According to r²SCAN, Gd5Rh3 (P63/mcm) has a site moments (Rh) of -0.16 μB.

According to r²SCAN, TiCuSn4 (P4/mcc) has a site moments (Ti) of 0.84 μB.